First-principles data

Ti8MnWCo2 [No. 12]
functional: r²SCAN
mean nearest-neighbour (NN) distance of manganese for a coordination number of 8: 2.560 Å
mean nearest-neighbour (NN) distance of tungsten for a coordination number of 8: 2.647 Å